DFT results

## amorphous GeSe, reaction Ge-Ge + H2 → Ge-H + H-Ge of one molecule with one Ge-Ge bond, at one 2.7 Å bond picked for a low transition state, with the attacked Ge bonded to 3 Se and 1 Ge, and the leaving Ge to 2 Se and 2 Ge at angles of 101°, 113° and 127° to the bond
rev-vdW-DF2 on r2SCAN+rVV10 geometries results
remark: barely checked against measurements; a learned potential made the glass; other bonds change too; probably about 0.2 eV too low, to judge by coupled cluster on molecules
barrier height ΔE‡ relative to the infinitely separated molecule and glass: 0.76 eV
activation energy relative to the molecule's lowest-energy state next to the bond: 0.31 eV

## hydroxylated wz-ZnO(10-10) surface bearing 3.0 terminal and 3.0 bridging OH plus 3.0 H₂O per nm², reaction O-H* + Si2Cl6 → O-Si(SiCl3)Cl2* + HCl (first ligand exchange; SiCl3 = trichlorosilyl), 1.34 nm² cell
HSE06-D3(BJ)//r2SCAN+rVV10 results
remark: r2SCAN+rVV10 missed its lab check on barriers; a barrierless path may exist; a lower path may exist
energy of the transition state above the separated reactants: -0.33 eV
reverse reaction barrier measured from an intermediate: 1.02 eV
max(E_j − E_i) over all states i and later states j of the reaction path, including the desorbed state: 0.43 eV

## hydroxylated α-Al₂O₃ (0001) with terminal and bridging OH densities of 5.1 and 5.1 nm⁻² respectively, reaction O-H* + ZrCl4 → O-ZrCl3* + HCl (first ligand exchange), 1.37 nm² cell
r2SCAN+rVV10 results
remark: this method missed its lab check on barriers
ΔE_TS (vs. separated reactants): -0.83 eV
reverse activation energy relative to the adsorbed products: 0.19 eV

## CaMgSi₂O₆ (amorphous), reaction Ca-O + NH3 → Ca-NH2 + H-O of one molecule with one Ca-O bond, mean over 3 typical bonds
PBE0-D3(BJ) on r2SCAN+rVV10 geometries results
remark: barely checked against measurements; a learned potential made the glass; probably about 0.2 eV too low, to judge by coupled cluster on molecules; the search is unsure in glasses with a metal; many such bonds gave no path; at some sites the attacked bond doesn't fully break; at some sites it includes a lasting rearrangement of the glass; at some sites a higher saddle may lie on the way
barrier height ΔE‡ relative to the infinitely separated molecule and glass: 1.86 eV

## amorphous Si₂N₂O terminated with 1.7 NH₂, 3.4 OH and 3.4 NH groups per nm², etch step (*NH)2(*O)Si(OH) + HF(g) + NH3(g) → (*NH)2SiF(OH) + *OH + NH3(g) (HF breaking the Si-O back bond, with NH3 as the proton's relay), at the Si that starts bonded to O at 1.62, O at 1.66, N at 1.70 and N at 1.73 Å, whose 1.66 Å bond breaks, 1.18 nm² cell
HSE06-D3(BJ)//r2SCAN+rVV10 results
remark: r2SCAN+rVV10 missed its lab check on barriers; a higher saddle may lie on the way; its edge-sharing tetrahedra may be unusually reactive; one patch of a glass that a learned potential made; one site of one small amorphous model; the surface is metastable, as it has a lower form
ΔE_TS vs. isolated reactants: -0.21 eV
reverse activation energy relative to the adsorbed products: 1.09 eV

## m-HfO₂(-111) surface with mixed hydroxylation, 2.3 bridging and 2.3 terminal OH per nm², reaction O-H* + Cu(hfac)(vtms) → O-Cu(vtms)* + Hhfac (first ligand exchange; vtms = vinyltrimethylsilane), 1.31 nm² cell
HSE06-D3(BJ)//r2SCAN+rVV10 results
remark: r2SCAN+rVV10 missed its lab check on barriers; a higher saddle may lie on the way; a lower path may exist
energy of the transition state above the separated reactants: -0.15 eV
reverse activation energy from the adsorbed products: 0.02 eV

## hydroxylated anatase-phase TiO₂ (001), terminal OH site density 4.7 per nm², reaction O-H* + TiBr4 → O-TiBr3* + HBr (first ligand exchange), 1.28 nm² cell
ωB97M-V//r2SCAN+rVV10 results
remark: r2SCAN+rVV10 missed its lab check on barriers; a lower path may exist
energy of the transition state above the separated reactants: -0.11 eV
reverse reaction barrier measured from an intermediate: 0.32 eV

## bare Cu2O(111), reaction InMe3 → InMe2* + Me* (dissociative adsorption), 1.24 nm² cell
HSE06-D3(BJ)//r2SCAN+rVV10 results
remark: r2SCAN+rVV10 missed its lab check on barriers; a lower path may exist; the reference surface relaxed to a lower form; the surface rearranged as it relaxed
ΔE_TS (vs. separated reactants): -1.92 eV
ΔE‡_rev: 0.20 eV

## Si(100)-(2×1) passivated with one Cl per dimer atom (two per dimer), etch step Cl(g) → Cl (on its neighbour Si), with none of the surface's bonds parted (the first reaction of Cl• near the Si-Si back bond of (*O)(*Si)(*SiCl)SiCl; O inserted in one of its back bonds), 1.18 nm² cell
rev-vdW-DF2//r2SCAN+rVV10 results
remark: r2SCAN+rVV10 missed its lab check on barriers; another bond may react more easily; its electronic state is in doubt; semilocal DFT tends to lower or remove radicals' barriers; the etchant has already bound at the start; the path was followed in a higher electronic state; the saddle may be that of another motion; without the halogen atom's spin-orbit coupling
ΔE_TS (relative to the separated reactants): -1.57 eV

## amorphous InGaZnO4, reaction Ga-O + CH3OH → Ga-OCH3 + H-O of one molecule with one Ga-O bond, at one 1.86 Å bond picked as typical, with the attacked Ga bonded to 5 O, and the leaving O to 2 Ga, 1 In and 1 Zn at angles of 91°, 100° and 158° to the bond
r2SCAN+rVV10 results
remark: barely checked against measurements; a learned potential made the glass; other bonds change too; probably about 0.2 eV too low, to judge by coupled cluster on molecules; the search is unsure in glasses with a metal; the attacked bond doesn't fully break; includes a lasting rearrangement of the glass
barrier height ΔE‡ relative to the infinitely separated molecule and glass: 2.66 eV

## GeS₂ (amorphous), reaction S-S + HCl → S-Cl + H-S of one molecule with one S-S bond, at one 2.05 Å bond picked for a low transition state, with the attacked S bonded to 1 S and 1 Ge, and the leaving S to 1 S and 1 Ge at an angle of 100° to the bond
r2SCAN on r2SCAN+rVV10 geometries results
remark: barely checked against measurements; a learned potential made the glass; probably about 0.2 eV too low, to judge by coupled cluster on molecules; the highest of 2 saddles; the attacked bond doesn't fully break
barrier height ΔE‡ relative to the infinitely separated molecule and glass: 1.62 eV
activation energy relative to the molecule's lowest-energy state next to the bond: 1.54 eV

## low-k organosilicate glass (SiCOH) with a 1:3 CH3:Si ratio (Si₃₀C₁₀O₅₅H₃₀ supercell), reaction Si-O + CH3OH → Si-OCH3 + H-O of one molecule with one Si-O bond, lowest found in a search over such bonds
r2SCAN+rVV10 results
remark: barely checked against measurements; the glass is a bond-switching model; probably about 0.2 eV too low, to judge by coupled cluster on molecules
barrier height ΔE‡ relative to the infinitely separated molecule and glass: 0.25 eV

## OSG (SiCOH) with one methyl group per Si atom (modeled as Si₂₂C₂₂O₃₃H₆₆), reaction Si-CH3 + HBr → Si-Br + CH4 of one molecule with one Si-CH3 bond, lowest found in a search over such bonds
r2SCAN+rVV10 results
remark: barely checked against measurements; the glass is a bond-switching model; probably about 0.2 eV too low, to judge by coupled cluster on molecules
barrier height ΔE‡ relative to the infinitely separated molecule and glass: 0.98 eV

## fluorine-doped silicate glass (SiOF) with 7 at% F (Si₃₆F₈O₆₈ supercell), reaction Si-O + H2S → Si-SH + H-O of one molecule with one Si-O bond, at one 1.63 Å bond picked for a low transition state, with the attacked Si bonded to 4 O, and the leaving O to 2 Si at an angle of 132° to the bond
PBE0-D3(BJ) on r2SCAN+rVV10 geometries results
remark: barely checked against measurements; the glass is a bond-switching model; probably about 0.2 eV too low, to judge by coupled cluster on molecules; the highest of 2 saddles
barrier height ΔE‡ relative to the infinitely separated molecule and glass: 1.25 eV
activation energy relative to the molecule's lowest-energy state next to the bond: 1.72 eV

## Zn₂SiO₄ (amorphous), reaction Si-O + H2 → Si-H + H-O of one molecule with one Si-O bond, at one 1.65 Å bond picked for a low product, with the attacked Si bonded to 4 O, and the leaving O to 1 Si and 2 Zn at angles of 91° and 111° to the bond
r2SCAN+rVV10 results
remark: barely checked against measurements; a learned potential made the glass; other bonds change too; probably about 0.2 eV too low, to judge by coupled cluster on molecules; the search is unsure in glasses with a metal; reducing the cations instead may be far more favourable
barrier height ΔE‡ relative to the infinitely separated molecule and glass: 2.04 eV
activation energy relative to the molecule's lowest-energy state next to the bond: 1.88 eV

## MgSiO₃ (amorphous), reaction Mg-O + NH3 → Mg-NH2 + H-O of one molecule with one Mg-O bond, at one 2.09 Å bond picked as typical, with the attacked Mg bonded to 5 O, and the leaving O to 1 Si and 3 Mg at angles of 91°, 95° and 104° to the bond
PBE0-D3(BJ) on r2SCAN+rVV10 geometries results
remark: barely checked against measurements; a learned potential made the glass; other bonds change too; probably about 0.2 eV too low, to judge by coupled cluster on molecules; the search is unsure in glasses with a metal; a higher saddle may lie on the way
barrier height ΔE‡ relative to the infinitely separated molecule and glass: 2.32 eV

## H-terminated Si(111), reaction Cl(g) + H* → HCl(g) (abstraction by a radical) at a surface Si atom, 1.15 nm² cell
r2SCAN+rVV10 results
remark: this method missed its lab check on barriers; a lower path may exist; a state is metallic, and so sensitive to the k-mesh; other bonds change too
ΔE_TS (vs. separated reactants): -0.82 eV
reverse activation energy relative to the adsorbed products: 0.48 eV

## Ta₂O₅ (amorphous), reaction Ta-O + H2S → Ta-SH + H-O of one molecule with one Ta-O bond, at one 1.9 Å bond picked as typical, with the attacked Ta bonded to 6 O, and the leaving O to 2 Ta at an angle of 141° to the bond
PBE0-D3(BJ) on r2SCAN+rVV10 geometries results
remark: barely checked against measurements; a learned potential made the glass; other bonds change too; probably about 0.2 eV too low, to judge by coupled cluster on molecules; the search is unsure in glasses with a metal; the attacked bond doesn't fully break
barrier height ΔE‡ relative to the infinitely separated molecule and glass: 2.12 eV
activation energy relative to the molecule's lowest-energy state next to the bond: 0.56 eV

## borophosphosilicate glass (Si₂₈B₆P₄O₇₅, B:P:Si = 3:2:14), reaction B-O + H2S → B-SH + H-O of one molecule with one B-O bond, at one 1.38 Å bond picked as typical, with the attacked B bonded to 3 O, and the leaving O to 1 B and 1 P at an angle of 142° to the bond
PBE0-D3(BJ) on r2SCAN+rVV10 geometries results
remark: barely checked against measurements; the glass is a bond-switching model; probably about 0.2 eV too low, to judge by coupled cluster on molecules
barrier height ΔE‡ relative to the infinitely separated molecule and glass: 1.85 eV
activation energy relative to the molecule's lowest-energy state next to the bond: 1.99 eV

## amorphous Hf2Si2O5N2, reaction Hf-O + H2 → Hf-H + H-O of one molecule with one Hf-O bond, at one 1.96 Å bond picked for a low transition state, with the attacked Hf bonded to 4 O and 2 N, and the leaving O to 1 Si and 1 Hf at an angle of 131° to the bond
PBE0-D3(BJ) on r2SCAN+rVV10 geometries results
remark: barely checked against measurements; a learned potential made the glass; probably about 0.2 eV too low, to judge by coupled cluster on molecules; the search is unsure in glasses with a metal; the attacked bond doesn't fully break
barrier height ΔE‡ relative to the infinitely separated molecule and glass: 0.88 eV
activation energy relative to the molecule's lowest-energy state next to the bond: 0.69 eV

## α-cristobalite SiO₂(101) terminated by 4.9 non-geminal single silanol groups per nm², reaction O-Ru(C5H5)* + O3 → O-Ru(C5H5O3)* (oxidant's insertion; following O-H* + RuCp2 → O-Ru(C5H5)* + CpH; the grafted Ru is bonded to one O and one OH of the surface), 1.63 nm² cell
rev-vdW-DF2//r2SCAN+rVV10 results
remark: not checked against measurements; a barrierless path may exist; a spin crossing wasn't calculated; its electronic state is in doubt; one determinant describes ozone poorly
energy of the transition state above the separated reactants: -0.13 eV
backward reaction barrier: 0.72 eV

## β-Si3N4(0001) with 6.0 OH and 6.0 NH per nm², etch step (*N)2(*NH)Si(OH) + HF(g) + NH3(g) → (*N)(*NH)SiF(OH) + *NH + NH3(g) (HF breaking the Si-N back bond (to *N), with NH3 as the proton's relay), 1.50 nm² cell
r2SCAN+rVV10 results
remark: this method missed its lab check on barriers; a higher saddle may lie on the way; the saddle covers only a later part of the step; the surface is metastable, as it has a lower form
ΔE_TS vs. isolated reactants: -0.11 eV

## a-SiCN:H with 21 at.% H (modeled as Si₄₆N₃₂C₂₆H₂₈), reaction Si-H + HBr → Si-Br + H2 of one molecule with one Si-H bond, lowest found in a search over such bonds
PBE0-D3(BJ) on r2SCAN+rVV10 geometries results
remark: barely checked against measurements; the glass is a bond-switching model; this glass's gap and easiest reactions may be those of defects; probably about 0.2 eV too low, to judge by coupled cluster on molecules; the molecule may have easier ways to react
barrier height ΔE‡ relative to the infinitely separated molecule and glass: 0.09 eV

## amorphous Al2SiO5, reaction Al-O + NH3 → Al-NH2 + H-O of one molecule with one Al-O bond, at one 1.8 Å bond picked as typical, with the attacked Al bonded to 4 O, and the leaving O to 1 Si and 2 Al at angles of 92° and 138° to the bond
r2SCAN+rVV10 results
remark: barely checked against measurements; a learned potential made the glass; other bonds change too; probably about 0.2 eV too low, to judge by coupled cluster on molecules; the search is unsure in glasses with a metal
barrier height ΔE‡ relative to the infinitely separated molecule and glass: 2.67 eV
activation energy relative to the molecule's lowest-energy state next to the bond: 2.83 eV